Compound  Space group  Functional  Result
WO(P2O7)  C2/m  r²SCAN+rVV10 with independent particles and HSE06's gap, at 589 nm  refractive-index anisotropy Δn at 589 nm (when below the direct energy gap) 0.107; refractive index at 589 nm (for photon energies below the direct gap) 1.91
LiSr2TcO6  I4/m  r²SCAN with independent particles and HSE06's gap, at 589 nm  refractive-index anisotropy Δn at 589 nm (when below the direct energy gap) 0.036; refractive index at 589 nm (for photon energies below the direct gap) 2.81
Zn2Mo3O8  P6_3mc  r²SCAN with independent particles and HSE06's gap, at 589 nm  refractive-index anisotropy Δn at 589 nm (when below the direct energy gap) 0.635; refractive index at 589 nm (for photon energies below the direct gap) 2.77
Ba8Ti3SiS16  Pm  r²SCAN with independent particles and HSE06's gap, at 589 nm  refractive-index anisotropy Δn at 589 nm (when below the direct energy gap) 0.013; refractive index at 589 nm (for photon energies below the direct gap) 2.33
Ge2ICl3  P2_1/m  r²SCAN+rVV10 with independent particles and HSE06's gap, at 589 nm  refractive-index anisotropy Δn at 589 nm (when below the direct energy gap) 0.380; refractive index at 589 nm (for photon energies below the direct gap) 2.40
Mg3MoN4  Pmn2_1  r²SCAN with independent particles and HSE06's gap, at 589 nm  refractive-index anisotropy Δn at 589 nm (when below the direct energy gap) 0.032; refractive index at 589 nm (for photon energies below the direct gap) 2.37
GaSn2Br5  P-1  r²SCAN+rVV10 with independent particles and HSE06's gap, at 589 nm  refractive-index anisotropy Δn at 589 nm (when below the direct energy gap) 0.072; refractive index at 589 nm (for photon energies below the direct gap) 2.58
GeCN2  P2/c  r²SCAN with independent particles and HSE06's gap, at 589 nm  refractive-index anisotropy Δn at 589 nm (when below the direct energy gap) 0.962; refractive index at 589 nm (for photon energies below the direct gap) 2.22
BeIn2F4  Pnma  r²SCAN with independent particles and HSE06's gap, at 589 nm  refractive-index anisotropy Δn at 589 nm (when below the direct energy gap) 0.229; refractive index at 589 nm (for photon energies below the direct gap) 2.08
SrZn3ZrN4  P4_2/m  r²SCAN with independent particles and HSE06's gap, at 589 nm  refractive-index anisotropy Δn at 589 nm (when below the direct energy gap) 0.092; refractive index at 589 nm (for photon energies below the direct gap) 2.63
Hg8Sb3O4F15  P1  r²SCAN with independent particles and HSE06's gap, at 589 nm  refractive-index anisotropy Δn at 589 nm (when below the direct energy gap) 0.515; refractive index at 589 nm (for photon energies below the direct gap) 1.90
YAgS2  I4_1md  r²SCAN with independent particles and HSE06's gap, at 589 nm  refractive-index anisotropy Δn at 589 nm (when below the direct energy gap) 0.119; refractive index at 589 nm (for photon energies below the direct gap) 2.72
BeSn4O2(BO3)2  P-4  r²SCAN with independent particles and HSE06's gap, at 589 nm  refractive-index anisotropy Δn at 589 nm (when below the direct energy gap) 0.442; refractive index at 589 nm (for photon energies below the direct gap) 2.46
MgGa2S4  R-3m  r²SCAN+rVV10 with independent particles and HSE06's gap, at 589 nm  refractive-index anisotropy Δn at 589 nm (when below the direct energy gap) 0.094; refractive index at 589 nm (for photon energies below the direct gap) 2.41
CsAuS  Cmcm  r²SCAN+rVV10 with independent particles and HSE06's gap, at 589 nm  refractive-index anisotropy Δn at 589 nm (when below the direct energy gap) 0.416; refractive index at 589 nm (for photon energies below the direct gap) 2.24
CdSiSe2S  C2221  r²SCAN with independent particles and HSE06's gap, at 589 nm  refractive-index anisotropy Δn at 589 nm (when below the direct energy gap) 0.050; refractive index at 589 nm (for photon energies below the direct gap) 2.47
CsBr4Cl  P21/m  r²SCAN+rVV10 with independent particles and HSE06's gap, at 589 nm  refractive-index anisotropy Δn at 589 nm (when below the direct energy gap) 0.915; refractive index at 589 nm (for photon energies below the direct gap) 2.25
SrGe2S5  Fd-3m  r²SCAN+rVV10 with independent particles and HSE06's gap, at 589 nm  refractive-index anisotropy Δn at 589 nm (when below the direct energy gap) 0.000
SeBr2Cl2  I-42m  r²SCAN+rVV10 with independent particles and HSE06's gap, at 589 nm  refractive-index anisotropy Δn at 589 nm (when below the direct energy gap) 0.206; refractive index at 589 nm (for photon energies below the direct gap) 2.50
SnOF2  C2/c  r²SCAN+rVV10 with independent particles and HSE06's gap, at 589 nm  refractive-index anisotropy Δn at 589 nm (when below the direct energy gap) 0.134; refractive index at 589 nm (for photon energies below the direct gap) 1.69
CsZnPO4  Pnma  r²SCAN+rVV10 with independent particles and HSE06's gap, at 589 nm  refractive-index anisotropy Δn at 589 nm (when below the direct energy gap) 0.013; refractive index at 589 nm (for photon energies below the direct gap) 1.63
K2SeF6  P-3m1  r²SCAN with independent particles and HSE06's gap, at 589 nm  refractive-index anisotropy Δn at 589 nm (when below the direct energy gap) 0.026; refractive index at 589 nm (for photon energies below the direct gap) 1.66
rocksalt BaS  Fm-3m  r²SCAN+rVV10 with independent particles and HSE06's gap, at 589 nm  refractive-index anisotropy Δn at 589 nm (when below the direct energy gap) 0.000; refractive index at 589 nm (for photon energies below the direct gap) 2.19
SnF3  Fm-3m  r²SCAN with independent particles and HSE06's gap, at 589 nm  refractive-index anisotropy Δn at 589 nm (when below the direct energy gap) 0.000; refractive index at 589 nm (for photon energies below the direct gap) 1.58